Simulation summary

compound & space group & system & method & remark & result \\
\hline
HfZrO$_{4}$ & P$\bar{1}$ & P$_{\mathrm{Zr}}$ defect, alloy with ordered site occupancies & r²SCAN & - & Bader charge of the P atom (defect charge +1) 3.84 e; Bader charge of the P atom (defect charge -1) 2.32 e \\
zinc-blende GaAs & F$\bar{4}$3m & P$_{\mathrm{i}}$ defect & r²SCAN & - & Bader charge of the P atom (defect charge +1) -0.42 e; Bader charge of the P atom (defect charge 0) -0.65 e; Bader charge of the P atom (defect charge -1) -0.78 e \\
BN & F-43m & interstitial P & r²SCAN & the guest may have taken a host atom's site & Bader charge of the P atom (defect charge +3) 3.20 e; Bader charge of the P atom (defect charge +1) 2.42 e \\